Computed values

interstitial H near the amorphous-SiO2-on-amorphous-InGaZnO4 interface (model 2), 0.4 Å into the amorphous SiO2 from interface 2, bonded to 1 O at charge +1, bonded to 1 Zn at charge -1 by hybrid DFT (HSE06) (remark: one site in one model; a metastable level; the H stays a proton, with its electrons on the stack's own atoms; its depth differs with its charge; this method missed its lab check; includes rebonding) -> charge transition level above the a-InGaZnO4 VBM for -1 → 0, at the fixed geometry of the initial charge state 0.10 eV, relaxation energy after the vertical transition from charge -1 to 0 2.04 eV, mass-weighted atomic displacement on charge capture or emission, ΔQ (0/-1) 11.3 amu^½ Å